Simulation summary

| Crystal | System | Functional | Remark | Lowest harmonic frequency in the band [1/cm] | Highest harmonic normal-mode frequency within the band [1/cm] |
|---|---|---|---|---|---|
| α-cristobalite SiO2(101) with 4.9 single silanols per nm² | band of the Si-O stretch of OH bonded to Si (mixed with the motion of the slab's own bonds; 2 modes per cell) at the reacting site after the step O-HfCl3* + tBuOH → O-HfCl2(OtBu)* + HCl (earlier: HfCl4 binds at O-H and loses Cl as HCl), 1.6 nm² cell | r²SCAN+rVV10 | such values missed their lab check in r2SCAN+rVV10; the product may have lower forms | 961 | 981 |